Simulation summary

crystal	system	method	remark	mean Al-Al coordination number	average first-shell coordination of Al by N	average first-shell coordination of Al by Ti	average first-shell coordination of N by Al	average first-shell coordination of N by Ti	average first-shell coordination of Ti by Al
glassy Ti$_{35}$Al$_{15}$N$_{50}$	NM calculation, pair cutoffs r$_{i}$ + r$_{j}$ + 0.45 Å from covalent radii	r2SCAN	a learned potential made the glass	0.70	3.93	4.00	1.18	3.52	1.71